First-principles data

[DFT-HSE06] PdAuAgSn2 (P3m1): energy of formation = -0.19 eV/atom
[DFT-HSE06] Sn2GeSi7 (R3m) (remark: doubtful: it includes the strain energy of another functional's geometry): energy of formation = 0.12 eV/atom
[DFT-HSE06] BCo2ScSi (I4mm, tetragonal): energy of formation = -0.51 eV/atom
[DFT-r2SCAN] AlCl4Hg2In (Cm, monoclinic): energy of formation = -1.14 eV/atom
[SevenNet-0 (machine-learned potential)] Al2AsB2Bi3 (C2, monoclinic): energy of formation = 0.37 eV/atom
[DFT-HSE06] SrAg2In (F-43m): energy of formation = -0.11 eV/atom
[optPBE-vdW] ordered InAs0.2Sb0.8 (I-4, tetragonal): energy of formation = -0.12 eV/atom
[DFT-PBEsol] NbMn4Al (F-43m): energy of formation = -0.24 eV/atom
[DFT-PBEsol] BaGaPtZn2 (I4mm, tetragonal): energy of formation = -0.47 eV/atom
[DFT (LDA)] BaO6SSe (R3, rhombohedral): energy of formation = -1.48 eV/atom
[DFT-PBEsol] AgAl2AuTi2 (P-6m2, hexagonal): energy of formation = -0.37 eV/atom
[DFT (LDA)] GaH5K2 (P4/mmm, tetragonal): energy of formation = -0.22 eV/atom